* unsupported 6-cation-layer (100) slab cleaved from ferroelectric o-Hf0.5Zr0.5O2 (Pca21), polarization along the c axis, alternating Hf/Zr layers, coverage of 1 H2O per 26 Å² on each surface: HSE06 on r2SCAN+rVV10 geometries (remark: this method missed its lab check; sensitive to the arrangement of H; the k-mesh can miss a band edge) ionisation energy I from bulk Ev at the surface with positive bound charge 7.84 eV, IE from the bulk valence band edge (P⁻ face) 8.05 eV
* reaction Ru(tmm)(CO)3* → Ru(CO)3* + tmm* on Ru(0001) precovered with 5.0 O per nm², 1.59 nm² cell, tmm: trimethylenemethane: r2SCAN+rVV10//rev-vdW-DF2 (remark: the same calculation in rev-vdW-DF2 missed its lab check on clean surfaces' barriers; DFT didn't follow the whole path) ETS − EIS, with the adsorbed reactant as initial state 0.57 eV, TS energy vs. gas-phase reactant -2.52 eV